Calculations on the band of the rock of CH3 bonded to N (mixed with the antisymmetric N-C stretch of CH3 bonded to N; the lower in wavenumber of 2 such; 10 modes per cell) at the reacting site after the step Al-O-H* + Hf(NMe2)4 → Al-O-Hf(NMe2)3* + HNMe2 (earlier: AlMe3 monomer binds at O-H and loses Me as CH4, then H2O replaces the grafted group's Me with OH, releasing CH4 (twice)) on α-cristobalite SiO2(101) surface with 4.9 single silanol groups per nm² (1.6 nm² surface cell) with r2SCAN+rVV10 (remark: such values missed their lab check in r2SCAN+rVV10; the product may have lower forms) yield a harmonic wavenumber (intensity-weighted mean) of 1128 cm-1 and a harmonic wavenumber with D in place of H of 889 cm-1.